{"compound": "tetragonal AlBN2", "space_group": "P-4m2", "system": "+2% equibiaxial strain in (100), other strain components zero", "method": "GGA-PBE", "remark": "doubtful", "hole conductivity effective mass (directional harmonic mean) [m₀]": 0.717}
{"compound": "arsenic telluride (As2Te3)", "system": "two-dimensional crystal, in-plane strain: +4.8%, biaxial", "method": "WC", "remark": "doubtful: the gap is so narrow that the bands may be inverted", "hole conductivity effective mass (directional harmonic mean) [m₀]": 0.686}
{"compound": "tetragonal MoO6W", "space_group": "P4mm", "method": "r²SCAN", "remark": "doubtful", "hole conductivity effective mass (directional harmonic mean) [m₀]": 1.598}
{"compound": "monoclinic Al2GaInP4", "space_group": "Cm", "system": "(001) in-plane biaxial strain of -1.5%", "method": "DFT-LDA", "hole conductivity effective mass (directional harmonic mean) [m₀]": 0.268}